Calculations on ZnO (uniaxially strained by +2% along [0001], zero transverse strain) with PBE yield a ΔE vs. the undeformed cell of 2.837 meV per atom and a longitudinal stress in uniaxial tension (+) or compression (−) of 3.961 GPa.
With optB88-vdW, we obtain for Li5NCl2 in R-3m (uniaxially strained by +1.5% along [1-100], zero transverse strain) a ΔE vs. the undeformed cell of 0.795 meV per atom and a longitudinal stress in uniaxial tension (+) or compression (−) of 1.192 GPa.
Calculations on Sb2Te3 in R-3m (+2% biaxial strain in the (0001) plane, other dimensions held) with r²SCAN+D3(BJ) yield a ΔE vs. the undeformed cell of 7.435 meV per atom and an average in-plane normal stress (+ tensile, − compressive) of 1.779 GPa.
With PET-OMAD-S (machine-learned potential), we obtain for Ba2TiSnO6 in Pmm2 (uniaxial strain ∥ [001]: +1.6%) a ΔE vs. the undeformed cell of 1.624 meV per atom and a longitudinal stress in uniaxial tension (+) or compression (−) of 2.371 GPa.
Calculations on AgAuF4 in I4/mcm (-2% equibiaxial strain in (001)) with PBEsol yield a ΔE vs. the undeformed cell of 2.577 meV per atom and an average in-plane normal stress (+ tensile, − compressive) of -1.189 GPa.
Calculations on TiSiO4 in Cmmm (-1% uniaxial strain along [001]) with MACE-MPA-0 (machine-learned potential) yield a ΔE vs. the undeformed cell of 1.258 meV per atom and a longitudinal stress in uniaxial tension (+) or compression (−) of -4.353 GPa.
Calculations on TiSe2O6 in P21/c (+3% biaxial strain in (100), no Poisson relaxation) with r²SCAN+D3(BJ)-ATM yield a ΔE vs. the undeformed cell of 8.430 meV per atom and an average in-plane normal stress (+ tensile, − compressive) of 3.041 GPa.
With PBE, we obtain for ordered In0.25Ga0.75N in P3m1 (+1% biaxial strain in (0001), no Poisson relaxation) a ΔE vs. the undeformed cell of 2.886 meV per atom and an average in-plane normal stress (+ tensile, − compressive) of 3.526 GPa.
With PBE, we obtain for CuCoPtNi in Pmmm (-1.5% equibiaxial strain in (100)) (remark: doubtful: it includes the strain energy of another functional's geometry) a ΔE vs. the undeformed cell of 21.69 meV per atom.
Calculations on Cd3SeTe2 in Imm2 (-0.75% equibiaxial strain in (010)) with bond-order (force field) yield a ΔE vs. the undeformed cell of 0.844 meV per atom and an average in-plane normal stress (+ tensile, − compressive) of -0.533 GPa.
Calculations on Ba2ZrTiO6 in P4/mmm (uniaxially strained by +1.5% along [110], zero transverse strain) with MACE-MPA-0 (machine-learned potential) yield a ΔE vs. the undeformed cell of 2.715 meV per atom and a longitudinal stress in uniaxial tension (+) or compression (−) of 4.004 GPa.
Calculations on In2Ga3AlSb6 in Pmm2 (-2.4% biaxial strain in the (100) plane) with PET-MAD-S 1.6 (machine-learned potential) yield a ΔE vs. the undeformed cell of 10.96 meV per atom and an average in-plane normal stress (+ tensile, − compressive) of -2.436 GPa.
Calculations on CaAgO2 in Cmme (uniaxial strain ∥ [001]: -2.4%) with MACE-MPA-0 (machine-learned potential) yield a ΔE vs. the undeformed cell of 2.558 meV per atom and a longitudinal stress in uniaxial tension (+) or compression (−) of -2.490 GPa.
Calculations on Zr2TaNb2N5 in Imm2 (+3% uniaxial strain along [100]) with PBE (remark: doubtful) yield a ΔE vs. the undeformed cell of 9.430 meV per atom.
With LDA, we obtain for YGa2AlN4 in Pm (-2.4% equibiaxial strain in (001)) a ΔE vs. the undeformed cell of 12.40 meV per atom and an average in-plane normal stress (+ tensile, − compressive) of -6.716 GPa.
Calculations on Co3NiSi8 in Cmmm (uniaxial strain ∥ [100]: +2%) with GFN1-xTB (tight binding) yield a ΔE vs. the undeformed cell of 1.930 meV per atom and a longitudinal stress in uniaxial tension (+) or compression (−) of 2.581 GPa.
Calculations on MnTe in P63/mmc (uniaxial strain ∥ [11-20]: +2%) with MACE-MPA-0 (machine-learned potential) (remark: not the ground state) yield a ΔE vs. the undeformed cell of 1.287 meV per atom and a longitudinal stress in uniaxial tension (+) or compression (−) of 0.859 GPa.
With PET-MAD-S 1.6+D3(BJ) (machine-learned potential), we obtain for W2Mo2S3Te5 in Pm (+0.75% uniaxial strain along [100]) a ΔE vs. the undeformed cell of 0.532 meV per atom and a longitudinal stress in uniaxial tension (+) or compression (−) of 0.975 GPa.
Calculations on HfGeZrTiO8 in I-4 (+1.6% biaxial strain in the (001) plane) with PET-MAD-S 1.6+D3(BJ) (machine-learned potential) yield a ΔE vs. the undeformed cell of 8.139 meV per atom and an average in-plane normal stress (+ tensile, − compressive) of 7.632 GPa.
Calculations on GeSi2 in C2/m (+1.5% equibiaxial strain in (001)) with PBEsol yield a ΔE vs. the undeformed cell of 4.979 meV per atom and an average in-plane normal stress (+ tensile, − compressive) of 2.508 GPa.
With PET-MAD-S 1.6 (machine-learned potential), we obtain for La4Zr3O12 in R-3 (+1.6% biaxial strain in (10-10), no Poisson relaxation) a ΔE vs. the undeformed cell of 6.357 meV per atom and an average in-plane normal stress (+ tensile, − compressive) of 4.495 GPa.
Calculations on SrBaZr2O6 in P4/mmm (-0.75% uniaxial strain along [100]) with rigid-ion Morse (force field) yield a ΔE vs. the undeformed cell of 0.954 meV per atom and a longitudinal stress in uniaxial tension (+) or compression (−) of -2.832 GPa.
With r2SCAN, we obtain for NaYbS2 in R-3m (uniaxial strain ∥ [0001]: -1%) (remark: 4f levels left out) a ΔE vs. the undeformed cell of 0.504 meV per atom and a longitudinal stress in uniaxial tension (+) or compression (−) of -0.721 GPa.
With PET-OMAD-S (machine-learned potential), we obtain for HfWO5 in Pm (uniaxial strain ∥ [001]: +1.2%) a ΔE vs. the undeformed cell of 0.430 meV per atom and a longitudinal stress in uniaxial tension (+) or compression (−) of 0.868 GPa.